Calculated properties

| compound | case | method | remark | ¹⁷O quadrupolar coupling constant C_Q [MHz] | quadrupolar asymmetry parameter η_Q |
|---|---|---|---|---|---|
| am-InGaZnO4 | O atom (bonded to 2 Ga and 1 Zn; 3.75 Å from the defect) at interstitial H (charge +1; as a hydroxyl; nearest metals Ga at 2.4 Å, Zn at 2.6 Å, Ga at 2.6 Å, Ga at 3.1 Å and Zn at 3.1 Å) | DFT (r2SCAN) | such values missed their lab check; a learned potential made the glass; the sign means little, as η is near 1 | -3.77 | 1 |